Computed values

DFT-LDA run on ordered Mg0.8Hg0.2Te [R-3m, #166], under an applied pressure of 1 GPa finished: near-Fermi-level density of states (DOS, window half-width ≈ 0.2 eV) = 0.217 states/eV per atom
r2SCAN+rVV10 run on TiSeSN3Cl2 [P-1, #2] finished: enthalpy of formation = -0.51 eV/atom
MACE-MPA-0 (machine-learned potential) run on RhNiP [P4/nmm] finished: enthalpy of formation = -0.66 eV/atom
r²SCAN run on Al2Nb2C3 [C2/m, #12] finished: near-Fermi-level density of states (DOS, window half-width ≈ 0.2 eV) = 0.324 states/eV per atom